GW (G₀W₀@PBE) gives Ca2IO6Tl (R3, #146) a calculated energy gap of 4.2 eV.

PBEsol gives NbRh3 (Pm-3m) (-1% biaxial strain in the (111) plane) a lowest zone-center optical phonon frequency (negative if imaginary) of 152.8 cm⁻¹.